monoclinic Cu<sub>2</sub>HgSiTe<sub>3</sub>S (space group Cm), temperature: 300, mass of: Hg, mass: 65.4 / Boltzmann equation in r2SCAN, with Hg's mass set to 65.4 / directionally averaged κ<sub>L</sub> at room temperature from the r2SCAN phonon BTE with one element's mass altered 1.53 W m⁻¹ K⁻¹ / lattice thermal conductivity along the most conductive direction at room temperature (BTE, r2SCAN, atomic mass of one element changed) 1.80 W m⁻¹ K⁻¹ / minimum over directions of the lattice thermal conductivity κ<sub>l</sub> at room temperature from r2SCAN Boltzmann transport with mass substitution on one element 1.30 W m⁻¹ K⁻¹ / κ<sub>L</sub>,max/κ<sub>L</sub>,min at room temperature (r²SCAN, BTE, mass of one element modified) 1.38 / isotopically pure average lattice thermal conductivity at room temperature (r2SCAN, BTE, one element's mass changed) 1.54 W m⁻¹ K⁻¹ / mean fractional linewidth ⟨Γ/ω⟩ at room temperature from the phonon BTE (r2SCAN, one element assigned a different mass) 3.72 %
tetragonal HfSiO<sub>4</sub> (space group I4<sub>1</sub>/amd), temperature: 300, grain: 20, mass of: Hf, mass: 91.2 / Boltzmann equation in r2SCAN, with Hf's mass set to 91.2 / directionally averaged κ<sub>L</sub> at room temperature from the r2SCAN phonon BTE with one element's mass altered 22.97 W m⁻¹ K⁻¹ / lattice thermal conductivity along the most conductive direction at room temperature (BTE, r2SCAN, atomic mass of one element changed) 25.28 W m⁻¹ K⁻¹ / minimum over directions of the lattice thermal conductivity κ<sub>l</sub> at room temperature from r2SCAN Boltzmann transport with mass substitution on one element 21.82 W m⁻¹ K⁻¹ / κ<sub>L</sub>,max/κ<sub>L</sub>,min at room temperature (r²SCAN, BTE, mass of one element modified) 1.16 / isotopically pure average lattice thermal conductivity at room temperature (r2SCAN, BTE, one element's mass changed) 23.11 W m⁻¹ K⁻¹ / mean fractional linewidth ⟨Γ/ω⟩ at room temperature from the phonon BTE (r2SCAN, one element assigned a different mass) 0.87 %